Computed values

With r2SCAN+rVV10, we obtain for the reaction [C4H7O2]* + Ru(tmm)(CO)3 → [C4H7O2]Ru(tmm)(CO)2* + CO (Ru(tmm)(CO)3 = tricarbonyl(trimethylenemethane)ruthenium) at a full inhibitor layer of butanoic acid (bound by nPrCOOH → C4H7O2* + ½ H2; 6.1 per nm²), less one molecule per cell, on bare Cu(111) (1.48 nm² cell) (remark: an unconfirmed saddle) a reacting Ru-O distance at the transition state of 2.79 angstrom and a reacting Ru-C distance at the transition state of 2.74 angstrom.

With r2SCAN+rVV10, we obtain for the reaction Ru(tmm)(CO)3 → Ru(tmm)(CO)2* + CO (Ru(tmm)(CO)3 = tricarbonyl(trimethylenemethane)ruthenium) at a full inhibitor layer of (dimethylamino)trimethylsilane (bound by SiMe3(NMe2) → SiC3H9* + C2H6N*; 0.7 per nm²) on a-SiO$_2$ in the dried state (surface concentration of free OH: 1.4/nm²) with Si sites that are strained and exposed (in-plane cell area 1.45 nm²) (remark: one patch of a glass that a learned potential made; the slab has a lower form) a reacting Ru-O distance at the transition state of 2.71 angstrom and a reacting Ru-C distance at the transition state of 2.69 angstrom.

Calculations on the reaction Ru(acac)3 → Ru(acac)2* + acac* (Ru(acac)3 = tris(acetylacetonato)ruthenium) at a full inhibitor layer of aniline (bound by aniline → C6H6N* + ½ H2; 1.9 per nm²), less one molecule per cell, on bare Ru(0001) (1.57 nm² cell) with r2SCAN+rVV10 yield a shortest reacting Ru–O bond distance in the transition-state structure, of 3 of 2.12 angstrom, a largest of 3 reacting Ru–O interatomic distances at the saddle point of 2.91 angstrom and a d(Ru–Ru) of the reacting atoms at the TS of 2.55 angstrom.